First-principles data

We ran r2SCAN+rVV10 on Ta(110) bonded to W2C(111) (remark: this method failed its lab check) and found that its reversible work per unit area to separate the interface into two free surfaces is 4.50 J/m2, its W_adh (upper limit 2 × metal surface energy) is 4.50 J/m2 and its equilibrium contact angle is 55 deg.

We ran r2SCAN+rVV10 on a monoclinic HfTe3(001)/orthorhombic AlInN2(100) [wurtzite (11-20)] junction (remark: this method failed a lab check: work of separation) and found that its work per unit area to separate the interface into two free surfaces is 0.54 J/m2.

We ran r2SCAN+rVV10 on a hexagonal AuSn(10-10)/cubic YP(100) junction and found that its work per unit area to separate the interface into two free surfaces is 0.95 J/m2, its shortest nearest-neighbor distance across the interface is 2.49 angstrom and its contact potential difference is 0.38 eV.

When TiAl(101) bonded to Ti-terminated Ti2SnC(0001) is calculated with r2SCAN+rVV10, the reversible work per unit area to separate the interface into two free surfaces is 4.00 J/m2, the W_adh (upper limit 2 × metal surface energy) is 4.00 J/m2, the equilibrium contact angle is 17 deg and the interfacial spacing d is 2.43 angstrom.

We ran r2SCAN+rVV10 on a tetragonal Bi2O2Se(112)/monoclinic Ba3P14(011) junction and found that its work per unit area to separate the interface into two free surfaces is 0.46 J/m2, its shortest nearest-neighbor distance across the interface is 2.65 angstrom and its interface dipole potential step ΔV is -0.01 eV.

We ran r2SCAN+rVV10 on a monoclinic BiVO4(010)/cubic C(100) junction and found that its work per unit area to separate the interface into two free surfaces is 2.59 J/m2, its shortest nearest-neighbor distance across the interface is 1.39 angstrom and its interface dipole potential step ΔV is -0.69 eV.

When Cr(110) bonded to Ca-terminated CaSnO3(010) is calculated with r2SCAN+rVV10 (remark: this method failed a lab check: a work of adhesion's change between two substrates), the reversible work per unit area to separate the interface into two free surfaces is 1.32 J/m2, the W_adh (upper limit 2 × metal surface energy) is 1.32 J/m2 and the equilibrium contact angle is 125 deg.

We ran r2SCAN+rVV10 on F-43m InP(110) on R3m CsGeI3(11-20) and found that its work per unit area to separate the interface into two free surfaces is 0.46 J/m2, its shortest nearest-neighbor distance across the interface is 2.45 angstrom and its interface dipole potential step ΔV is -1.31 eV.